DFT results

formula; space group; system; method; remark; result; experimental value
GeSi9; R3m; neutral V_Ge, 40 atoms per supercell; DFT-PBEsol; doubtful; "net spin moment of the cell 0.172 μB; largest spin moment on one atom 0.012 μB"; -
RbBa2PCl2; P-6m2; -; DFT-PBEsol; -; theoretical band gap 1.3 eV; -
(11-20)-oriented Sn2GeSeTe2 surface; P3m1; thickness t = 4.3 Å; DFT-PBEsol; -; "mean distance to the nearest neighbour 2.745 Å; distance between the film's outermost nuclei 2.190 Å; shortest distance between two atoms 2.538 Å"; -
rock salt hafnium nitride; Fm-3m; neutral N_i, 32-atom supercell, N-rich conditions; optB88-vdW; doubtful: it includes the strain energy of another functional's geometry; defect formation energy 2.2 eV; -
YBi2O4Cl; P4/mmm; Sn substituting for Bi, 1 in 8; DFT-r2SCAN; -; "net spin moment of the cell 1 μB; largest spin moment on one atom 0.411 μB"; -
WMoO4; -; ultrathin sheet; DFT-HSE06; -; ionization potential 7.3 eV; -
β-nickel monoaluminide; -; -; DFT-PBEsol; -; density of states within about 0.2 eV of the Fermi level 0.425 states/eV per atom; -
IrCu; P-6m2; -; DFT-PBE; doubtful: it includes the strain energy of another functional's geometry; energy of formation 0.2 eV per atom; -
ZrS2 (zirconium disulfide); P21/c; (0 0 1) surface plane, thickness t = 9.3 Å; HSE06@PBE; -; theoretical band gap 2.1 eV; bulk ZrS2 (P-3m1): band gap 1.82 eV
RuO2; P42/mnm; (001) surface, 10.8 Å film; DFT-PBEsol; -; work function 4.4 eV; RuO2 (P42/mnm): work function 5.1 eV
Cu2O (cuprous oxide); Pn-3m; -; LDA+U; -; theoretical band gap 0.8 eV; band gap 2.2 eV (cuprite)
(11-20)-oriented LiScS2 surface; R-3m; thickness t = 7.4 Å; DFT-PBE; -; electron affinity 3.5 eV; -
(1 0 0)-oriented ZrTiSi2 surface; Pmn21; thickness t = 7.5 Å; DFT-PBE; -; surface energy 1.8 J/m²; -
HfTaSe4; -; Cl substituting for Se (next to 1 Hf and 2 Ta) in a sheet, 6.25% Cl; DFT-PBEsol; -; density of states within about 0.4 eV of the Fermi level 0.315 states/eV per atom; -
PbSiO3; Pm-3m; F substituting for O, 1 in 24; DFT-r2SCAN; doubtful; "net spin moment of the cell 0.407 μB; largest spin moment on one atom 0.033 μB"; -
zinc-blende AlP; F-43m; (110) surface, 5.8 Å film; SCAN; -; ionization potential 5.8 eV; -